{"compound": "MoW2Si6", "space_group": "C222", "system": "neutral vacancy on the Mo sublattice, relative to the pure elements, supercell of 36 atoms", "method": "PET-OMAD-S+D3(BJ) (machine-learned potential)", "ΔE_f [eV]": 3.53}
{"compound": "rock-salt VC", "system": "neutral vacancy on the vanadium sublattice, in the vanadium-rich limit, using a cell of 32 atoms", "method": "SevenNet-l3i5 (machine-learned potential)", "ΔE_f [eV]": 4.75}
{"compound": "InGaAlSb3", "space_group": "P3m1", "system": "neutral Sb vacancy (next to 1 Al and 3 In), 24-atom cell, from the pure elements", "method": "r2SCAN", "remark": "doubtful: it includes the strain energy of another functional's geometry", "ΔE_f [eV]": 2.42}
{"compound": "MoP", "space_group": "P3m1", "system": "neutral P vacancy, 36-atom cell, P-rich", "method": "r2SCAN+rVV10", "ΔE_f [eV]": 3.36}
{"compound": "Al2Ba", "space_group": "Fd-3m", "system": "neutral vacancy on the Al sublattice, in the aluminum-rich limit, using a cell of 24 atoms", "method": "PBEsol", "ΔE_f [eV]": 1.17}
{"compound": "GaInS2", "space_group": "P-6m2", "system": "neutral vacancy on the Ga sublattice, relative to the pure elements, supercell of 32 atoms", "method": "PBE+D3(BJ)", "ΔE_f [eV]": 3.13}
{"compound": "AlInCdO4", "space_group": "Imma", "system": "neutral vacancy on the Al sublattice, relative to the pure elements, supercell of 28 atoms", "method": "PET-OMat-S+D3(BJ) (machine-learned potential)", "ΔE_f [eV]": 11.32}
{"compound": "AlGa2ScN4", "space_group": "P3m1", "system": "neutral Al antisite on the Ga site (site 1 of 2), relative to the pure elements, supercell of 32 atoms", "method": "PET-OMat-S (machine-learned potential)", "ΔE_f [eV]": -1.81}
{"compound": "Al3InN4", "space_group": "P3m1", "system": "neutral Al antisite on the In site, relative to the pure elements, supercell of 32 atoms", "method": "PBE+D3(BJ)", "remark": "doubtful: it includes the strain energy of another functional's geometry", "ΔE_f [eV]": -3.42}
{"compound": "RbCs2I3", "space_group": "I4/mmm", "system": "neutral Rb antisite on the Cs site, relative to the pure elements, supercell of 30 atoms", "method": "MACE-MPA-0 (machine-learned potential)", "ΔE_f [eV]": 0.09}
{"compound": "Y2AlInN4", "space_group": "R3m", "system": "neutral Al-on-In antisite, 32-atom cell, from the pure elements", "method": "PET-OMAD-S (machine-learned potential)", "ΔE_f [eV]": -2.15}
{"compound": "Ge2BiSbTe5", "space_group": "Cm", "system": "neutral Sb antisite on the Bi site, relative to the pure elements, supercell of 36 atoms", "method": "r2SCAN+rVV10", "remark": "doubtful: it includes the strain energy of another functional's geometry", "ΔE_f [eV]": 0.19}
{"compound": "AlGa2As3", "space_group": "P3m1", "system": "neutral vacancy on the Al sublattice, relative to the pure elements, supercell of 54 atoms", "method": "SevenNet-l3i5 (machine-learned potential)", "ΔE_f [eV]": 2.35}
{"compound": "Pd2CoRuSi8", "space_group": "P2/m", "system": "neutral vacancy on the Si sublattice (next to 2 Co, 1 Pd, 1 Ru and 6 Si), relative to the pure elements, supercell of 24 atoms", "method": "PET-OMat-S (machine-learned potential)", "remark": "doubtful: it relaxed to a cell whose proportions differ from the given one's by over 8%", "ΔE_f [eV]": 1.66}
{"compound": "Cr2O3", "space_group": "R-3c", "system": "neutral Cu interstitial, 40-atom cell, Cr-rich", "method": "PBEsol", "ΔE_f [eV]": 4.50}
{"compound": "W4SeTe7", "space_group": "Cm", "system": "neutral W vacancy (site 2 of 4), 24-atom cell, from the pure elements", "method": "rVV10", "ΔE_f [eV]": 1.91}
{"compound": "MoW6Ta", "space_group": "P2/m", "system": "neutral Mo antisite on the Ta site, relative to the pure elements, supercell of 32 atoms", "method": "LDA", "remark": "doubtful: it includes the strain energy of another functional's geometry", "ΔE_f [eV]": 0.26}
{"compound": "Cu3PS4", "space_group": "Pmn2_1", "system": "neutral vacancy on the Cu sublattice (site 2 of 2), relative to the pure elements, supercell of 32 atoms", "method": "PET-OMat-S (machine-learned potential)", "ΔE_f [eV]": 0.13}
{"compound": "Mg2SSe", "space_group": "C2/m", "system": "neutral vacancy on the Se sublattice, in-plane biaxial strain of -2.4%, (11-20) orientation (pseudocubic {110}), 72-atom simulation cell, elemental phases as reference", "method": "RPBE", "remark": "doubtful: it includes the strain energy of another functional's geometry", "ΔE_f [eV]": 3.10}
{"compound": "Al11La3", "space_group": "C2/m", "system": "neutral vacancy on the Al sublattice (10-fold site), in the aluminum-rich limit, using a cell of 28 atoms", "method": "AM05", "remark": "doubtful: it includes the strain energy of another functional's geometry", "ΔE_f [eV]": 1.26}
{"compound": "NbP", "space_group": "I4_1md", "system": "neutral vacancy on the Nb sublattice, in-plane strain: +1% biaxial, plane: (001), cell size: 36 atoms, μ_P at the P-rich limit", "method": "r2SCAN", "remark": "doubtful", "ΔE_f [eV]": 2.49}
{"compound": "Te-I", "system": "neutral single vacancy, relative to the pure elements, supercell of 27 atoms", "method": "PBE", "remark": "doubtful: it includes the strain energy of another functional's geometry", "ΔE_f [eV]": 0.30, "measured": "Te (P3121): vacancy formation energy 0.8 eV (single crystal, approximate, from quenched-in acceptor concentration attributed to vacancies, quenching)"}
{"compound": "MgGaN", "space_group": "P4/nmm", "system": "neutral H interstitial, 24-atom cell, from the pure elements", "method": "PBE+D3(BJ)", "remark": "doubtful: it includes the strain energy of another functional's geometry", "ΔE_f [eV]": 0.39}
{"compound": "MnCuAl4", "space_group": "I422", "system": "neutral Cu vacancy, 24-atom cell, from the pure elements", "method": "PBE", "ΔE_f [eV]": 0.86}